{"formula": "an isolated pair of neutral S and Ir atoms", "case": "lowest electronic state found, spin-unrestricted", "xc": "scalar-relativistic r²SCAN", "net number of unpaired electrons at 0.3 Å": 1, "net number of unpaired electrons at 0.35 Å": 1, "net number of unpaired electrons at 0.4 Å": 1, "net number of unpaired electrons at 0.45 Å": 1, "net number of unpaired electrons at 0.5 Å": 1, "net number of unpaired electrons at 0.6 Å": 1}
{"formula": "P–Ru pair (neutral atoms, isolated)", "case": "most stable electronic state found within the spin-unrestricted approach", "xc": "scalar-relativistic CCSD(T)", "remark": "unlike r2SCAN's", "net number of unpaired electrons at 0.7 Å": 1, "net number of unpaired electrons at 2 Å": 1}
{"formula": "B–Si pair (neutral atoms, isolated)", "case": "most stable electronic state found within the spin-unrestricted approach", "xc": "scalar-relativistic r²SCAN", "net number of unpaired electrons at 0.3 Å": 1, "net number of unpaired electrons at 0.35 Å": 1, "net number of unpaired electrons at 0.4 Å": 1, "net number of unpaired electrons at 0.45 Å": 1, "net number of unpaired electrons at 0.5 Å": 1, "net number of unpaired electrons at 0.6 Å": 1}
{"formula": "Li–Br pair (neutral atoms, isolated)", "case": "most stable electronic state found within the spin-unrestricted approach", "xc": "scalar-relativistic r²SCAN", "remark": "spin-contaminated, so the true ground state's may differ", "net number of unpaired electrons at 0.125 Å": 0.00, "net number of unpaired electrons at 0.15 Å": 0.00}
{"formula": "P–Bi pair (neutral atoms, isolated)", "case": "most stable electronic state found within the spin-unrestricted approach", "xc": "scalar-relativistic r²SCAN", "net number of unpaired electrons at 0.3 Å": 2, "net number of unpaired electrons at 0.35 Å": 2, "net number of unpaired electrons at 0.4 Å": 2, "net number of unpaired electrons at 0.45 Å": 4, "net number of unpaired electrons at 0.6 Å": 2, "net number of unpaired electrons at 0.7 Å": 0.00}
{"formula": "Si–Te pair (neutral atoms, isolated)", "case": "most stable electronic state found within the spin-unrestricted approach", "xc": "scalar-relativistic Hartree-Fock", "remark": "unlike r2SCAN's", "net number of unpaired electrons at 0.4 Å": 2}
{"formula": "Sc–Lu pair (neutral atoms, isolated)", "case": "most stable electronic state found within the spin-unrestricted approach", "xc": "scalar-relativistic r²SCAN", "net number of unpaired electrons at 2.2 Å": 4, "net number of unpaired electrons at 2.4 Å": 4}
{"formula": "La–W pair (neutral atoms, isolated)", "case": "most stable electronic state found within the spin-unrestricted approach", "xc": "scalar-relativistic r²SCAN", "remark": "spin-contaminated, so the true ground state's may differ", "net number of unpaired electrons at 1.8 Å": 1, "net number of unpaired electrons at 2 Å": 1}
{"formula": "I–Ir pair (neutral atoms, isolated)", "case": "most stable electronic state found within the spin-unrestricted approach", "xc": "scalar-relativistic Hartree-Fock", "remark": "unlike r2SCAN's", "net number of unpaired electrons at 1.2 Å": 0.00}
{"formula": "an isolated pair of neutral Si and S atoms", "case": "lowest electronic state found, spin-unrestricted", "xc": "scalar-relativistic r²SCAN", "net number of unpaired electrons at 1.5 Å": 0.00, "net number of unpaired electrons at 1.6 Å": 0.00}
{"formula": "isolated system of two neutral ruthenium atoms", "case": "most stable electronic state found within the spin-unrestricted approach", "xc": "scalar-relativistic LDA", "remark": "unlike r2SCAN's", "net number of unpaired electrons at 0.35 Å": 2, "net number of unpaired electrons at 0.7 Å": 4, "net number of unpaired electrons at 1.2 Å": 0.00}
{"formula": "an isolated pair of neutral Ne and As atoms", "case": "lowest electronic state found, spin-unrestricted", "xc": "scalar-relativistic r²SCAN", "net number of unpaired electrons at 1 Å": 1, "net number of unpaired electrons at 1.1 Å": 1, "net number of unpaired electrons at 1.2 Å": 1, "net number of unpaired electrons at 1.3 Å": 1, "net number of unpaired electrons at 1.4 Å": 1, "net number of unpaired electrons at 1.5 Å": 1}
{"formula": "Al–Rb pair (neutral atoms, isolated)", "case": "most stable electronic state found within the spin-unrestricted approach", "xc": "scalar-relativistic PBE0", "remark": "unlike r2SCAN's", "net number of unpaired electrons at 0.25 Å": 0.00, "net number of unpaired electrons at 0.7 Å": 2, "net number of unpaired electrons at 0.8 Å": 2}
{"formula": "F–Y pair (neutral atoms, isolated)", "case": "most stable electronic state found within the spin-unrestricted approach", "xc": "scalar-relativistic ωB97M-V", "remark": "unlike r2SCAN's", "net number of unpaired electrons at 0.7 Å": 2, "net number of unpaired electrons at 1 Å": 0.00}
{"formula": "an isolated pair of neutral Mg and Sc atoms", "case": "lowest electronic state found, spin-unrestricted", "xc": "scalar-relativistic LDA", "remark": "unlike r2SCAN's", "net number of unpaired electrons at 0.9 Å": 1, "net number of unpaired electrons at 1.5 Å": 1, "net number of unpaired electrons at 1.6 Å": 1, "net number of unpaired electrons at 1.8 Å": 3, "net number of unpaired electrons at 2 Å": 3}
{"formula": "O–Fe pair (neutral atoms, isolated)", "case": "most stable electronic state found within the spin-unrestricted approach", "xc": "scalar-relativistic CCSD(T)", "remark": "unlike r2SCAN's", "net number of unpaired electrons at 0.45 Å": 0.00, "net number of unpaired electrons at 0.5 Å": 0.00, "net number of unpaired electrons at 0.7 Å": 0.00, "net number of unpaired electrons at 0.8 Å": 0.00, "net number of unpaired electrons at 1.1 Å": 0.00}
{"formula": "Co–Mo pair (neutral atoms, isolated)", "case": "most stable electronic state found within the spin-unrestricted approach", "xc": "scalar-relativistic r²SCAN", "net number of unpaired electrons at 0.6 Å": 5, "net number of unpaired electrons at 0.7 Å": 3, "net number of unpaired electrons at 0.8 Å": 3, "net number of unpaired electrons at 0.9 Å": 3, "net number of unpaired electrons at 1 Å": 3, "net number of unpaired electrons at 1.1 Å": 3}
{"formula": "Ca–Zn pair (neutral atoms, isolated)", "case": "most stable electronic state found within the spin-unrestricted approach", "xc": "scalar-relativistic Hartree-Fock", "remark": "unlike r2SCAN's", "net number of unpaired electrons at 2.6 Å": 2}
{"formula": "an isolated pair of neutral Si and Cu atoms", "case": "lowest electronic state found, spin-unrestricted", "xc": "scalar-relativistic r²SCAN", "net number of unpaired electrons at 1.1 Å": 3, "net number of unpaired electrons at 1.2 Å": 3, "net number of unpaired electrons at 1.3 Å": 3, "net number of unpaired electrons at 1.4 Å": 3, "net number of unpaired electrons at 1.5 Å": 1, "net number of unpaired electrons at 1.6 Å": 1}
{"formula": "an isolated pair of neutral Ca and Zr atoms", "case": "lowest electronic state found, spin-unrestricted", "xc": "scalar-relativistic CCSD(T)", "remark": "less sure, as one determinant describes the pair poorly; unlike r2SCAN's", "net number of unpaired electrons at 2.2 Å": 0.00}
{"formula": "B–V pair (neutral atoms, isolated)", "case": "most stable electronic state found within the spin-unrestricted approach", "xc": "scalar-relativistic CCSD(T)", "remark": "unlike r2SCAN's", "net number of unpaired electrons at 0.4 Å": 2, "net number of unpaired electrons at 0.45 Å": 2, "net number of unpaired electrons at 0.5 Å": 2, "net number of unpaired electrons at 0.6 Å": 2, "net number of unpaired electrons at 0.7 Å": 2, "net number of unpaired electrons at 0.8 Å": 2}
{"formula": "an isolated pair of neutral S and Te atoms", "case": "lowest electronic state found, spin-unrestricted", "xc": "scalar-relativistic LDA", "remark": "unlike r2SCAN's", "net number of unpaired electrons at 0.3 Å": 0.00}
{"formula": "an isolated pair of neutral C and Ne atoms", "case": "lowest electronic state found, spin-unrestricted", "xc": "scalar-relativistic r²SCAN", "net number of unpaired electrons at 2.4 Å": 2}
{"formula": "an isolated pair of neutral Zr and Os atoms", "case": "lowest electronic state found, spin-unrestricted", "xc": "scalar-relativistic r²SCAN", "net number of unpaired electrons at 1.5 Å": 0.00, "net number of unpaired electrons at 1.6 Å": 0.00, "net number of unpaired electrons at 1.8 Å": 0.00, "net number of unpaired electrons at 2 Å": 0.00}
{"formula": "Tc–Rh pair (neutral atoms, isolated)", "case": "most stable electronic state found within the spin-unrestricted approach", "xc": "scalar-relativistic CCSD(T)", "remark": "unlike r2SCAN's", "net number of unpaired electrons at 1.8 Å": 0.00}
{"formula": "K–Sc pair (neutral atoms, isolated)", "case": "most stable electronic state found within the spin-unrestricted approach", "xc": "scalar-relativistic ωB97M-V", "remark": "unlike r2SCAN's", "net number of unpaired electrons at 0.25 Å": 0.00}
{"formula": "Al–Nb pair (neutral atoms, isolated)", "case": "most stable electronic state found within the spin-unrestricted approach", "xc": "scalar-relativistic CCSD(T)", "remark": "less sure, as one determinant describes the pair poorly; unlike r2SCAN's", "net number of unpaired electrons at 1.8 Å": 0.00}
{"formula": "He–Ga pair (neutral atoms, isolated)", "case": "most stable electronic state found within the spin-unrestricted approach", "xc": "scalar-relativistic r²SCAN", "net number of unpaired electrons at 0.07 Å": 3, "net number of unpaired electrons at 0.1 Å": 3, "net number of unpaired electrons at 0.125 Å": 3, "net number of unpaired electrons at 0.15 Å": 3, "net number of unpaired electrons at 0.2 Å": 3, "net number of unpaired electrons at 0.25 Å": 3}
{"formula": "an isolated pair of neutral Cr and Mo atoms", "case": "lowest electronic state found, spin-unrestricted", "xc": "scalar-relativistic PBE0", "remark": "unlike r2SCAN's", "net number of unpaired electrons at 0.5 Å": 2}
{"formula": "Br–Pd pair (neutral atoms, isolated)", "case": "most stable electronic state found within the spin-unrestricted approach", "xc": "scalar-relativistic Hartree-Fock", "remark": "unlike r2SCAN's", "net number of unpaired electrons at 0.35 Å": 3}
{"formula": "Si–Ga pair (neutral atoms, isolated)", "case": "most stable electronic state found within the spin-unrestricted approach", "xc": "scalar-relativistic r²SCAN", "net number of unpaired electrons at 1.1 Å": 1, "net number of unpaired electrons at 1.2 Å": 1, "net number of unpaired electrons at 1.3 Å": 1, "net number of unpaired electrons at 1.4 Å": 1, "net number of unpaired electrons at 1.5 Å": 1, "net number of unpaired electrons at 1.6 Å": 1}
{"formula": "an isolated pair of neutral Ne and Zn atoms", "case": "lowest electronic state found, spin-unrestricted", "xc": "scalar-relativistic r²SCAN", "net number of unpaired electrons at 1.6 Å": 0.00, "net number of unpaired electrons at 1.8 Å": 0.00, "net number of unpaired electrons at 2 Å": 0.00, "net number of unpaired electrons at 2.2 Å": 0.00, "net number of unpaired electrons at 2.4 Å": 0.00, "net number of unpaired electrons at 2.6 Å": 0.00}